Computed values

With DFT (LDA), we obtain for tetragonal Zr$_3$W$_2$ (space group I4/mmm) (+1.6% uniaxial strain along [001]) a mean density of states in a window of roughly ±0.2 eV centred on E$_F$ of 1.441 states/eV per atom, an energy relative to the unstrained structure of 1.431 meV/atom and a uniaxial stress (tension positive) of 1.662 GPa. With HSE06+D3(BJ), we obtain for TiSnS2Se2 (space group Cm) (-0.8% uniaxial strain along [010]) a mean density of states in a window of roughly ±0.2 eV centred on E$_F$ of 0.091 states/eV per atom, an energy relative to the unstrained structure of 0.592 meV/atom and a uniaxial stress (tension positive) of -0.923 GPa.